- ZrSnS4 (space group C2/m), freestanding sheet, 2-layer-thick film: r²SCAN+rVV10 computed band-gap energy 1.58 eV
- LaAuIn, (001) surface slab, film thickness ~12 Å, plane indexed on the ordered lattice, Ca replacing the outermost La atoms: HISS+SOC computed band-gap energy 0.00 eV
- VO (space group P4/nmm), (001) surface, 13.4 Å film: HSE06 hybrid DFT computed band-gap energy 0.00 eV
- Sr4Ag (space group Fdd2): HSE06 hybrid DFT computed band-gap energy 0.00 eV